Computed values

When RuPtNi₄Si₆ (space group I4̄2m, no. 121) is calculated with LDA, the volume per atom is 13 Å³ per atom.